Computed values

formula	space group	method	remark	hole effective mass mh* harmonically averaged over directions [mₑ]
Ag2 In2 S1 Se3	C2	TM	doubtful: this method may have relaxed the cell to another structure than the given one	0.281
ordered GaSe0.75S0.25	C2/m	r2SCAN+rVV10	-	0.354
CsBrCl2	P63/mmc	DFT (PBEsol)	doubtful	2.128
Ag2 B1 Ga1 O4	I-4	HSE03	doubtful	2.898